Compound & Space group & Case & Theory & Work function [eV] \\
\hline
β-MnB & - & (100) surface, Mn-terminated, with B beneath & r2SCAN meta-GGA & 3.41 \\
LaMg₂AuGa & #107 & (101) surface, Mg-terminated, with Au beneath & r2SCAN meta-GGA & 3.49 \\
Y3InO & Pm-3m & (110) surface, ending in 2 Y over YInO & r2SCAN meta-GGA & 2.93 \\
ZnMnScS₄ & #74 & (001) surface, terminated by 2 S, with 2 Sc beneath & r2SCAN meta-GGA & 5.65 \\